Si-Si oxidation step for SiGe in aqueous H2O2 (cluster model: SiH2(OH)-Si(SiH3)(GeH3)2), 3 further explicit waters, etchant at 1 mol/L, an alternative to the lowest path found, multistep oxidation by PBE0-D3(BJ)/SMD//B3LYP-D4 (remark: this method missed its lab check) → activation free energy at 25 °C (largest rise from the reactants or any earlier minimum) 75.9 kJ mol⁻¹